Computed values

PBEsol run on InGa2P2As [Imm2] finished: GH = 40.73 GPa, VRH Young's modulus = 103.0 GPa, Poisson's ratio νH in the Hill approximation = 0.265, longitudinal wave velocity of the polycrystalline aggregate = 5.156 km/s, polycrystalline transverse sound velocity = 2.917 km/s, θD from elastic constants = 341.5 K
PET-OMat-S (machine-learned potential) run on Sc2SbSe [P-6m2] finished: GH = 38.88 GPa, VRH Young's modulus = 98.60 GPa, C11 = 102.6 GPa, C12 = 37.04 GPa, C13 = 60.90 GPa, C33 = 132.1 GPa
PET-OMAD-S (machine-learned potential) run on PdCuAu3 [Cm] finished: GH = 34.47 GPa, VRH Young's modulus = 96.78 GPa, highest Gamma-point phonon wavenumber of the calculated cell = 177.9 cm-1, energy of mixing ΔE_mix (reference states: PdCu4 and PdAu4, both in space group I4/m) = -2.726 meV/atom, Poisson's ratio νH in the Hill approximation = 0.404, longitudinal wave velocity of the polycrystalline aggregate = 3.608 km/s
PBEsol run on Li2HgBr4 [I-4] finished: GH = 5.07 GPa, VRH Young's modulus = 13.38 GPa, C11 = 16.08 GPa, C12 = 11.83 GPa, C13 = 10.13 GPa, C33 = 15.83 GPa
EAM (force field) run on Co12Cu3Pd [P-6m2] finished: GH = 59.48 GPa, VRH Young's modulus = 159.5 GPa, C11 = 245.0 GPa, C12 = 143.2 GPa, C13 = 104.2 GPa, C33 = 307.0 GPa
MACE-MPA-0 (machine-learned potential) run on MnFe11Ir4 [Pm-3m] finished: GH = 67.74 GPa, VRH Young's modulus = 179.5 GPa, highest Gamma-point phonon wavenumber of the calculated cell = 261.0 cm-1, energy of mixing ΔE_mix (reference states: Fe3Ir and Mn3Ir, both in space group Fm-3m) = 20.78 meV/atom, Poisson's ratio νH in the Hill approximation = 0.325
PET-OMat-S (machine-learned potential) run on Ti3Ir2NiIn2Al [Amm2] finished: GH = 65.73 GPa, VRH Young's modulus = 170.9 GPa, Poisson's ratio νH in the Hill approximation = 0.300, longitudinal wave velocity of the polycrystalline aggregate = 4.901 km/s, polycrystalline transverse sound velocity = 2.620 km/s, θD from elastic constants = 344.0 K
MACE-MPA-0 (machine-learned potential) run on In6Al3GaP2As8 [C2] finished: GH = 26.43 GPa, VRH Young's modulus = 69.49 GPa, highest Gamma-point phonon wavenumber of the calculated cell = 367.1 cm-1, energy of mixing ΔE_mix (reference states: In3Al2PAs4 and In3Ga2PAs4, both in space group Imm2) = -1.373 meV/atom, Poisson's ratio νH in the Hill approximation = 0.315, theoretical Vickers hardness (Hv, empirical model) = 3.991 GPa
PET-MAD-S 1.6 (machine-learned potential) run on RuOs3Te4Se4 [C2/m] finished: GH = 80.48 GPa, VRH Young's modulus = 195.1 GPa, highest Gamma-point phonon wavenumber of the calculated cell = 262.0 cm-1, energy of mixing ΔE_mix (reference states: OsTeSe and RuTeSe, both in space group P2/m) = 0.778 meV/atom, Poisson's ratio νH in the Hill approximation = 0.212, longitudinal wave velocity of the polycrystalline aggregate = 4.747 km/s
MACE-MPA-0 (machine-learned potential) run on LaPdRh3Hg [R3m] finished: GH = 35.27 GPa, VRH Young's modulus = 96.33 GPa, highest Gamma-point phonon wavenumber of the calculated cell = 218.7 cm-1, energy of mixing ΔE_mix (reference states: LaPd4Hg and LaRh4Hg, both in space group F-43m) = 19.69 meV/atom, Poisson's ratio νH in the Hill approximation = 0.365, longitudinal wave velocity of the polycrystalline aggregate = 3.863 km/s
SevenNet-0 (machine-learned potential) run on Fe2PtNi5 [R3m] finished: GH = 54.04 GPa, VRH Young's modulus = 150.0 GPa, C11 = 302.2 GPa, C12 = 189.0 GPa, C13 = 152.2 GPa, C33 = 422.4 GPa
PET-MAD-S 1.6 (machine-learned potential) run on IrPd5 [P-6m2] finished: GH = 55.89 GPa, VRH Young's modulus = 152.7 GPa, C11 = 288.0 GPa, C12 = 164.5 GPa, C13 = 129.6 GPa, C33 = 293.8 GPa
MACE-MPA-0 (machine-learned potential) run on BeZn2STe2 [P6_3mc] finished: GH = 20.55 GPa, VRH Young's modulus = 54.03 GPa, C11 = 76.61 GPa, C12 = 37.47 GPa, C13 = 26.96 GPa, C33 = 102.9 GPa
PET-OMat-S (machine-learned potential) run on Sn2Si2CGe3 [Cmm2] finished: GH = 44.00 GPa, VRH Young's modulus = 109.0 GPa, Poisson's ratio νH in the Hill approximation = 0.239, theoretical Vickers hardness (Hv, empirical model) = 6.644 GPa
PET-MAD-S 1.6 (machine-learned potential) run on Ca3Y3As2PS3 [Cm] finished: GH = 42.96 GPa, VRH Young's modulus = 104.5 GPa, highest Gamma-point phonon wavenumber of the calculated cell = 270.0 cm-1, energy of mixing ΔE_mix (reference states: CaYAsS and CaYPS, both in space group R3m) = 0.070 meV/atom, Poisson's ratio νH in the Hill approximation = 0.216, longitudinal wave velocity of the polycrystalline aggregate = 5.581 km/s
PET-OMAD-S (machine-learned potential) run on SrAg2AlSe4 [I222] finished: GH = 15.95 GPa, VRH Young's modulus = 43.16 GPa, Poisson's ratio νH in the Hill approximation = 0.353, longitudinal wave velocity of the polycrystalline aggregate = 3.526 km/s, polycrystalline transverse sound velocity = 1.682 km/s, θD from elastic constants = 195.8 K